A15 Mo3Os in Pm-3n
functional: linear response in PBEsol
EPC constant λ: 1.35

Zr2AgH2 (zirconium silver hydride) in I4/mmm, no. 139
functional: linear response in PBEsol
EPC constant λ: 0.69